Calculated properties

3C-SiC [F-43m], Ti on C's site, charge +2, Ti relaxed off the site, like an interstitial beside a vacancy, no free-carrier scattering, 1e20 defects/cm³
functional: r2SCAN + T-matrix and Boltzmann transport
remark: this method missed its lab check on dopants that give free carriers; may not be converged in the phonon mesh
lattice thermal conductivity κ$_{L}$ at 300 K in the mass-only approximation for defect scattering: 303 W/mK